Computed values

an NMR calculation (GIPAW in r²SCAN-L, calibrated on measured shifts) predicts that MgBe2P2 (space group P-3m1) (element: P) has a δ(³¹P) of -419 ppm.

an NMR calculation (GIPAW in r²SCAN-L, calibrated on measured shifts) gives rhombohedral rubidium beryllium phosphide Rb₄BeP₂ (space group R3̄m) a δ(³¹P) of -131 ppm.

an NMR calculation (GIPAW in r²SCAN-L, calibrated on measured shifts) predicts that Be2PH (space group P21/c) has a δ(³¹P) of -379 ppm.